DFT results

gallium arsenide (GaAs), Si(As)–S(As) center, charge 0, Cs symmetry
functional: PBEsol at r2SCAN's lattice
Si–Ga separation averaged over 4 neighbours of the defect's silicon atom (64-site supercell, single-k-point sampling): 2.373 Å
S–Ga separation averaged over 4 neighbours of the defect's sulfur atom (64-site supercell, single-k-point sampling): 2.482 Å